r2SCAN+rVV10 run on LaNiGe2 (Cmcm), (0 0 1) face, 8.4 Å thin film finished: work function φ = 3.91 eV
DFT-HSE06 run on Gd2O3 (Ia-3), H substituting for O, 1 in 24 finished: substitution energy = 5.78 eV
DFT (LDA) run on Rb2PdBr4Cl2 (I4/mmm) finished: theoretical largest gap near EF = 0.345 eV, theoretical energy separation between the highest filled and lowest empty states = 0.345 eV
DFT-r2SCAN run on La2Co4Ge3As (P4mm), As_i (q = 0) center, 30-atom supercell, referenced to the pure elements finished: formation energy = 2.69 eV
rMS-RPBEl run on TiIrCuAl (F-43m) finished: DOS near EF (about ±0.2 eV) = 0.763 states/eV per atom, average vF = 3.020 10⁵ m/s
LC-ωPBE run on α-K2Bi8Se13 finished: theoretical largest gap near EF = 5.354 eV, theoretical energy separation between the highest filled and lowest empty states = 5.354 eV; vs experiment: K2Bi8Se13 (β, P21/m): optical gap 0.54 eV (approximate value, optical)
DFT-PBEsol run on Au3Sn2Sb, (110) thin film, roughly 13 angstroms thick, using the ordered phase's crystallographic axes, outermost tin atoms replaced by silicon finished: average distance from each atom to its closest neighbor = 2.577 angstrom, thickness t measured between outermost atomic centres = 11.03 angstrom, minimum distance d_min from a substitution site to any atom in the rest of the slab = 2.415 angstrom
PBEsol+D3(BJ) run on LiAlO2 (I41/amd), (110) surface, 6.9 Å film (remark: doubtful: it includes the strain energy of another functional's geometry) finished: γ_surf = 2.97 J/m2